Calculated properties

As measured, Ru2Ge3 (P-4c2) has a band gap of 0.34 eV (tetragonal (high-temperature), high-temperature phase, from resistivity, resistivity vs temperature). According to DSH, tetragonal Ru$_{2}$Ge$_{3}$ has a calculated widest gap near the Fermi level of 0.566 eV and a calculated gap between filled and empty levels of 0.566 eV.
According to LDA, Bi$_{\mathrm{Te}}$ (next to 5 Pb and 1 Sn) in Pb$_{6}$SnTe$_{7}$ [#148] (1/14 substitution) (remark: doubtful: the cells may differ in a second way, such as a distortion that only some of them made, so their differences needn't come from the stated change) has a calculated widest gap near the Fermi level of 0.374 eV.
At the PBEsol level, In$_{\mathrm{Cd}}$ (site 1 of 4) in Cd$_{4}$HgS$_{4}$Se [#1] (1/12 substitution) shows a calculated widest gap near the Fermi level of 0.337 eV and a calculated gap between filled and empty levels of 0.000 eV.
According to HSE06, In$_{\mathrm{Hg}}$ in KHgC$_{2}$N$_{2}$I [#63] (1/6 substitution) has a calculated widest gap near the Fermi level of 2.664 eV and a calculated gap between filled and empty levels of 0.000 eV.